## Ti2ZrRuN4 (P-6m2)
HSE03 results
electronic density of states near the Fermi level (within about 0.2 eV): 0.667 states/eV per atom

## Pb2Hg3SeTe4 (Immm)
r2SCAN results
ΔHf: -0.23 eV per atom

## Ba2AgB2O6 (C2/m)
SevenNet-l3i5 (machine-learned potential) results
remark: without LO-TO splitting
ω_max(Γ): 1221 cm^-1

## ordered AuIn0.5Al0.5S0.5Se1.5 (P1)
PBEsol results
computed minimum direct band gap: 1.449 eV

## VNbFe4 (F-43m)
r2SCAN results
volume: 13.1 Å³/atom

## CrO (P4_2/mmc)
MS0 results
remark: not the ground state
electronic density of states near the Fermi level (within about 0.2 eV): 0.247 states/eV per atom
avg. Fermi velocity vF: 5.376 10⁵ m/s
spin polarisation of the electronic states near the Fermi level: -32.25 %
largest on-site spin moment: 3.146 Bohr magnetons

## BaTiS4 (C2/c)
r2SCAN results
shortest bond length from S to its first coordination sphere: 2.066 Å
longest S–X distance (X = first-shell neighbor): 2.232 Å

## Mg2SnSiN4 (I-42m), -0.5% uniaxial strain along [001]
LAK results
E_strained − E_unstrained: 0.202 meV atom⁻¹
axial stress under uniaxial loading (tensile positive): -0.820 GPa

## ZrNiSi3 (Cmmm), at 3 GPa
LDA results
computed VBM–CBM gap: 0.00 eV

## C4H5N3Se (P-1), at the lattice parameters of C4H5N3S
GLLB-SC results
remark: doubtful
conduction-band effective mass: 2.42 mₑ

## Al5P2AsSb2 (I-4m2)
PET-OMAD-S+D3(BJ) (machine-learned potential) results
bulk modulus B0: 70 GPa

## Zn4TaNbO9 (P3c1)
PBEsol results
volume: 10.9 Å³/atom

## ordered In0.8Ga0.2As0.2Sb0.8 (Imm2)
PET-OMat-S (machine-learned potential) results
Debye characteristic temperature from elastic data: 199.6 K

## Rb2NaTa3O9 (P-3m1)
TASK results
conduction-band effective mass: 0.44 mₑ

## NaLaHf2O6 (P4/mmm)
HSE06@PBE results
computed VBM–CBM gap: 5.38 eV

## FePdS2 (P-6m2)
r2SCAN results
remark: doubtful
volume: 16.0 Å³/atom

## NiGe2P3 (Cm), at the lattice parameters of NiSi2P3
r2SCAN results
mean NN distance: 2.183 Å
average distance from the Ge site to its 4 nearest neighbors: 2.314 Å

## 2H-Si
HSE06 results
computed minimum direct band gap: 1.812 eV
lab value: Si (phase not stated): smallest direct gap 3.4 eV (4.2 K, at the Γ point)

## UReB3 (P6_3/mmc)
HSE06 results
computed VBM–CBM gap: 0.00 eV

## Li4BaAs2 (R-3m)
r2SCAN results
conduction-band effective mass: 0.44 mₑ

## C6H6Br2N2O (P-1)
N12 results
remark: doubtful: it includes the strain energy of another functional's geometry
ΔHf: -0.23 eV per atom

## C2I4O2Pt2 (C2/c)
r2SCAN+rVV10 results
remark: doubtful
hole effective mass (harmonic mean over directions): 1.758 mₑ

## Ca2ScAgS4 (P2/m)
r2SCAN results
hole effective mass (harmonic mean over directions): 0.605 mₑ

## HfZr2Pt4Bi4 (I-42m)
PBEsol results
volume: 24.1 Å³/atom

## PbCdSn2Te4 (Imma)
LDA results
remark: doubtful: it includes the strain energy of another functional's geometry
ΔHf: -0.27 eV per atom

## Ti2Ta2AgCu5 (P4mm)
r2SCAN results
volume: 14.6 Å³/atom

## SrCaFeSnO6 (F-43m)
PBEsol results
volume: 11.9 Å³/atom

## Nb3WSi2C6 (P3m1), +3% shear strain between [11-20] and [0001]
r2SCAN results
computed VBM–CBM gap: 0.00 eV

## FeS6F2 (P-1), no spin
rev-vdW-DF2 results
volume: 16.9 Å³/atom

## Ti2Rh (I4/mmm), -3% uniaxial strain along [001]
LDA results
electronic density of states near the Fermi level (within about 0.2 eV): 0.549 states/eV per atom
avg. Fermi velocity vF: 3.742 10⁵ m/s

## SnCd3S4 (Pm)
r2SCAN results
volume: 26.3 Å³/atom

## PbPd6Bi (Cmmm), chemically ordered, Cmmm
MACE-MPA-0 (machine-learned potential) results
ΔHf: -0.27 eV per atom